ordered Sr0.25Ba0.75S (#166), same cell size and shape as SrPb3S4 by WC -> calculated smallest direct gap 1.871 eV